Q: What does HSE06 give for Sn substituting for Mo adjacent to V_S in free-standing monolayer 2H-MoS2 (remark: such sites, shapes and spins missed their lab check)?
A: The nearest-neighbour Sn–S distance in charge state +1 is 2.54 angstrom, the Bader (QTAIM) charge of the Sn atom, q = +1 is 1.17 e, the nearest-neighbour Sn–S distance in charge state 0 is 2.54 angstrom, the Bader (QTAIM) charge of the Sn atom, q = 0 is 1.18 e, the net magnetic moment from spin at q = -1 is 1 Bohr magnetons and the nearest-neighbour Sn–S distance in charge state -1 is 2.59 angstrom.